First-principles data

With LDA (VWN), we obtain for WMoIrPt (Pmm2, #25) (uniaxially strained by +1% along [001]) a computed electronic band gap of 0.0 eV.
With HSE06@PBE, we obtain for Ge2CO6 (C2, #5) (under biaxial strain of -0.8% in the (001) plane) a computed electronic band gap of 5.7 eV.